Simulation summary

- the reaction AlH(CH2CHCH2)* → Al(CH2CHCH2)* + H* on Al/Co-terminated CoAl(110): harmonic transition-state theory on RPBE//rev-vdW-DF2 log10 k_f(200 °C) in s⁻¹ 12.9, log10 k_f(300 °C) in s⁻¹ 13.0, log10 k_f(400 °C) in s⁻¹ 13.0, base-10 logarithm of the per-site reverse rate constant in s⁻¹ at 300 °C and unit coverages 8.4
- H abstraction from adsorbed SiH3OC(CH3)(CHC(CH3)(O)), giving SiH2OC(CH3)(CHC(CH3)(O))* + H*, on Si-terminated CoSi2(111): optB88-vdW//rev-vdW-DF2 (remark: the same calculation in rev-vdW-DF2 missed its lab check; a lower, chelated state may have been missed; the saddle is mainly another motion than the bond's breaking) transition-state energy relative to the adsorbed reactant 0.32 eV
- S-doped wurtzite Zn0.67Mg0.33O (2.08% anion substitution), unstressed single-domain crystal, disorder represented by a single Zn32Mg16O47S quasirandom cell: HSE06 (remark: the same calculation in r2SCAN+rVV10 missed its lab check) d33 12.5 pm/V, d31 -5.7 pm/V, d15 -9.0 pm/V, piezoelectric strain coefficient d33,f of a laterally clamped film, along c 6.79 pm/V
- gaseous SiMe2(nPr), name: dimethyl(propyl)silicon: CCSD(T)//ωB97X-D3(BJ) adiabatic electron affinity EA_ad 1.01 eV
- B-substituted Al0.67Sc0.33N in the layered hexagonal phase, kept flat, with B at 8.33% cation-site occupancy, in-plane lattice fixed to that of wurtzite (0001) at -1% biaxial strain, one Al28Sc16B4N48 special quasirandom structure: r²SCAN (remark: not checked against measurements) energy referenced to the wurtzite film 235.2 meV per formula unit
- the gas-phase reaction CH3CH2OH + Si(O)(OSiH3)3 → CH2CH2OH + Si(OH)(OSiH3)3, second reactant: a molecular model of a non-bridging oxygen, which is an Si-O radical; surface modeled: silica: PBE0-D3(BJ)//ωB97X-D3(BJ) (remark: not checked against measurements) activation enthalpy at 298 K relative to the separated reactants on the doublet surface -33.3 kJ/mol
- gas-phase dissociation InH2(OEt) → InH(OEt) + H: B2GP-PLYP-D3(BJ)//ωB97X-D3(BJ) (remark: not checked against measurements) ΔE_diss(0 K) 2.84 eV
- a-In–Ga–Zn–O with cation ratio In:Ga:Zn = 1:2:1, O atom (bonded to 2 Ga and 1 Zn; 3.31 Å from the defect) at an O vacancy (charge +2; the missing O was bonded to 1 Ga and 3 Zn; nearest metals Zn at 2.2 Å, Zn at 2.4 Å, Ga at 2.7 Å, Zn at 2.9 Å and In at 3.5 Å): HSE06 on r2SCAN geometries (remark: such values missed their lab check; a learned potential made the glass) C_Q (e²qQ/h) of ¹⁷O 4.93 MHz